Boltzmann equation in PET-MAD, on a structure that the potential relaxed and DFT didn't predicts that La2NiO4 (#139) (temperature: 300) has a coherence (tunnelling) conductivity normalised to total κL at room temperature (BTE, MLIP force constants) of 4.17 %, a relative contribution of four-phonon processes to the scattering of heat-carrying modes at room temperature, from the Boltzmann transport equation with a machine-learned potential of 7.9 %, a κ-weighted median phonon MFP (MLIP, BTE, 300 K) of 7.9 nm, a lattice thermal conductivity along the a axis at room temperature from the Boltzmann transport equation with a machine learning interatomic potential of 8.55 W/m-K, a lattice thermal conductivity κb at room temperature from BTE calculations with an ML potential of 8.55 W/m-K and a lattice thermal conductivity along [001] at room temperature obtained by solving the BTE with MLIP force constants of 2.19 W/m-K.

r2SCAN meta-GGA gives ZnCoS2 (I-42d) a formation energy per atom of -0.74 eV per atom.

r2SCAN meta-GGA gives YC (I41/amd) a net magnetic moment μ of 0.00 μ_B/atom.

optB86b-vdW gives NNd (#160) (remark: 4f levels left out) a calculated E_gap of 0.31 eV.

r2SCAN meta-GGA predicts that La3Cu3BiSb3 (R3m) has a formation energy per atom of -0.80 eV per atom.

r²SCAN, for one domain at 0 K predicts that O4SiZn2 (#122) has an abs(d33) of 0.0 pC/N.

r²SCAN+rVV10 gives Pb4AsSe3 (Pm-3m) a crystal density of 8.41 g/cm3, an E_compound − E_competing phases of 56 meV/atom, a cohesion energy of 3.40 eV per atom and a density of states at the Fermi energy of 0.44 per eV per atom.

r2SCAN meta-GGA predicts that Lu6S4Se (#12) has a formation energy per atom of -1.82 eV per atom.

r2SCAN meta-GGA predicts that double perovskite Ba2O6SbY has a mean atomic volume of 15.0 A^3/atom.

r²SCANh predicts that O3SnTi (#160) has a net magnetic moment μ of 0.00 μ_B/atom.

r²SCAN+U predicts that BaSrCu12O8 (P3121) has a net magnetic moment μ of 0.00 μ_B/atom.

HSE06 hybrid DFT gives BaO4W-II a calculated direct band gap of 5.26 eV.